{"compound": "a-Si₃N₄ surface bearing 4.3 NH₂ groups and 4.3 NH groups per nm²", "system": "reaction N-H* + Ru(EtCp)2 → N-Ru(EtCp)* + EtCpH (Ru(EtCp)2 = bis(ethylcyclopentadienyl)ruthenium) at a full inhibitor layer of CF3COOH (bound by CF3COOH + NH2* → C2O2F3* + NH3; 3.4 per nm²), 1.16 nm² cell, gas at 10 Pa", "method": "transition-state theory on HSE06-D3(BJ)//r2SCAN+rVV10", "remark": "not checked against measurements; its edge-sharing tetrahedra may be unusually reactive; one patch of a glass that a learned potential made; the slab has a lower form; with estimated vibrations", "activation energy of the reaction from the adsorbed state, from the local Arrhenius slope at 250 °C [eV]": 4.30, "log10 of the rate constant from the adsorbed state in s⁻¹ at 250 °C": -28.5, "log10 k_r (reverse reaction, k_r in s⁻¹) at 250 °C": 2.7, "log10 of the reaction probability at 250 °C": -42.2}
{"compound": "amorphous SiO₂ with 4.1 OH per 100 Å² of surface", "system": "reaction [C4H9O3P]H* + RuO4 → [C4H9O3P]ORuO2(OH)* at a full inhibitor layer of butylphosphonic acid (bound by BuPO3H2 + OH* → PC4H10O3* + H2O; 3.4 per nm²), less one molecule per cell,, 1.45 nm² cell, gas at 10 Pa", "method": "transition-state theory on HSE06-D3(BJ)//r2SCAN+rVV10", "remark": "not checked against measurements; its electronic state is in doubt; one patch of a glass that a learned potential made; the slab has a lower form; with estimated vibrations", "activation energy of the reaction from the adsorbed state, from the local Arrhenius slope at 250 °C [eV]": 1.03, "log10 of the rate constant from the adsorbed state in s⁻¹ at 250 °C": 2.1, "log10 k_r (reverse reaction, k_r in s⁻¹) at 250 °C": -10.6, "log10 of the reaction probability at 250 °C": -7.8}
{"compound": "clean Ru(0001)", "system": "reaction Hf(NMe2)4 → C8H23HfN4* + H* (by C-H scission; Hf(NMe2)4 = tetrakis(dimethylamido)hafnium) at a full inhibitor layer of benzotriazole (bound by benzotriazole → C6H5N3*; 1.9 per nm²), less one molecule per cell,, 1.57 nm² cell, gas at 10 Pa", "method": "transition-state theory on rev-vdW-DF2//r2SCAN+rVV10", "remark": "not checked against measurements; with estimated vibrations", "activation energy of the reaction from the adsorbed state, from the local Arrhenius slope at 250 °C [eV]": 0.34, "log10 of the rate constant from the adsorbed state in s⁻¹ at 250 °C": 9.8, "log10 k_r (reverse reaction, k_r in s⁻¹) at 250 °C": 5.8, "log10 of the reaction probability at 250 °C": 0.0}